Calculated properties

At the MS2 level, hexagonal Ba3N (P6_3/mcm) shows a density of electronic states g(E) within roughly 0.2 eV on either side of the Fermi level of 0.750 states/eV per atom.
According to rev-vdW-DF2, trigonal ordered PtS0.5SeTe0.5 (P3m1) has a density of electronic states g(E) within roughly 0.2 eV on either side of the Fermi level of 0.616 states/eV per atom.
At the GGA-PBE level, orthorhombic RuNbO4 (Cmmm) (-0.8% uniaxial strain along [100]) shows a density of electronic states g(E) within roughly 0.2 eV on either side of the Fermi level of 0.620 states/eV per atom, a DOS spin polarization near EF of -47.26 %, a maximum spin magnetic moment on a single atom of 0.600 μ_B, an E(ε) − E(0) of 0.951 meV atom⁻¹ and a uniaxial normal stress (compression negative) of -2.415 GPa.
According to GGA-PBEsol, VMoN2 (P-3m1) (-2.4% biaxial strain in the (0001) plane) has a density of electronic states g(E) within roughly 0.2 eV on either side of the Fermi level of 0.454 states/eV per atom, an average electron speed at the Fermi level of 5.146 10⁵ m/s, an E(ε) − E(0) of 26.24 meV atom⁻¹ and a ⟨σ∥⟩ (tension positive) of -19.80 GPa.
According to RPBE, cubic Pb3HgVP4 (P-43m) (remark: doubtful) has a density of electronic states g(E) within roughly 0.2 eV on either side of the Fermi level of 0.457 states/eV per atom.
According to PBE+D3(BJ), SrCaCd4Bi4 (P2/m) (remark: doubtful: the average over energy may be far from the value at the Fermi level itself, and can even change the other way) has a density of electronic states g(E) within roughly 0.2 eV on either side of the Fermi level of 0.050 states/eV per atom.
At the GGA-PBEsol level, CeMg2Si2-type BaPd2As2 shows a density of electronic states g(E) within roughly 0.2 eV on either side of the Fermi level of 0.423 states/eV per atom.
According to rev-vdW-DF2, hexagonal BN (P-6m2) (started as WC type) has a density of electronic states g(E) within roughly 0.2 eV on either side of the Fermi level of 0.219 states/eV per atom, an average electron speed at the Fermi level of 8.606 10⁵ m/s and a relative energy vs. the P-6m2 polymorph of 2536 meV atom⁻¹.
According to LAK, monoclinic NbMoPt2 (Pm) (-2% biaxial strain in the (001) plane) has a density of electronic states g(E) within roughly 0.2 eV on either side of the Fermi level of 0.725 states/eV per atom.
According to GGA-PBEsol, Ag2CuLaCl6 (Fm-3m) (at 2 GPa) (remark: doubtful) has a density of electronic states g(E) within roughly 0.2 eV on either side of the Fermi level of 0.374 states/eV per atom.
According to PW91, Ce4AuCdCu2 (Pmmm) has a density of electronic states g(E) within roughly 0.2 eV on either side of the Fermi level of 2.190 states/eV per atom.
At the GGA-PBEsol level, tetragonal SrFe2As2 (I4/mmm) (remark: doubtful) shows a density of electronic states g(E) within roughly 0.2 eV on either side of the Fermi level of 0.617 states/eV per atom.
According to AM05+U, orthorhombic Ba2FeVO6 (Pmm2) has a density of electronic states g(E) within roughly 0.2 eV on either side of the Fermi level of 0.076 states/eV per atom, a DOS spin polarization near EF of 69.24 % and a maximum spin magnetic moment on a single atom of 4.217 μ_B.
According to GGA-PBEsol, orthorhombic MgCuZn (Imma) (+3% uniaxial strain along [100]) has a density of electronic states g(E) within roughly 0.2 eV on either side of the Fermi level of 0.252 states/eV per atom and a uniaxial normal stress (compression negative) of 4.396 GPa.
According to GGA-PBE, hexagonal PtAg (P-6m2) (+1.5% uniaxial strain along [0001]) has a density of electronic states g(E) within roughly 0.2 eV on either side of the Fermi level of 0.385 states/eV per atom and an average electron speed at the Fermi level of 8.908 10⁵ m/s.
According to GGA-PBE, tetragonal La2AgInSb4 (P-4m2) (at 6 GPa) has a density of electronic states g(E) within roughly 0.2 eV on either side of the Fermi level of 0.473 states/eV per atom.
According to LDA, Zr2V3N5 (R-3m) has a density of electronic states g(E) within roughly 0.2 eV on either side of the Fermi level of 0.713 states/eV per atom.
At the PBEsol+SOC level, bcc Sr (+0.8% biaxial strain in the (001) plane) shows a density of electronic states g(E) within roughly 0.2 eV on either side of the Fermi level of 1.148 states/eV per atom.
At the r2SCAN+rVV10 level, rhombohedral CoPtNi2 (R-3m) shows a density of electronic states g(E) within roughly 0.2 eV on either side of the Fermi level of 1.051 states/eV per atom, an average electron speed at the Fermi level of 3.517 10⁵ m/s, a DOS spin polarization near EF of -71.98 % and a maximum spin magnetic moment on a single atom of 1.977 μ_B.
According to rev-vdW-DF2, orthorhombic Ti2CuAl (Cmmm) (+3.6% uniaxial strain along [100], other dimensions held) has a density of electronic states g(E) within roughly 0.2 eV on either side of the Fermi level of 1.149 states/eV per atom and an average electron speed at the Fermi level of 2.734 10⁵ m/s.
At the LDA level, BaTaO3 (Pm-3m) (remark: doubtful) shows a density of electronic states g(E) within roughly 0.2 eV on either side of the Fermi level of 0.222 states/eV per atom.
According to GGA-PBEsol, orthorhombic CrGa4 (Immm) (remark: not the ground state) has a density of electronic states g(E) within roughly 0.2 eV on either side of the Fermi level of 0.317 states/eV per atom, a DOS spin polarization near EF of -36.51 % and a maximum spin magnetic moment on a single atom of 1.884 μ_B.
According to r2SCAN+D3(BJ), tetragonal SrAl4 (I4/mmm) (on the lattice of SrGa4) has a density of electronic states g(E) within roughly 0.2 eV on either side of the Fermi level of 0.236 states/eV per atom.
At the LDA level, rhombohedral AgSn2As2 (R-3m) shows a density of electronic states g(E) within roughly 0.2 eV on either side of the Fermi level of 0.357 states/eV per atom.